With r2SCAN, we obtain for Br_Si in diamond cubic Si (q = +2, 1 unpaired spin) (remark: rough, as an atom is too loosely held to be harmonic) a radial force constant of the shortest Br–Si pair of 0.3 eV/Å² and a Br–Si stretching force constant for the 2nd to 4th nearest Si atoms of -0.6 eV/Å².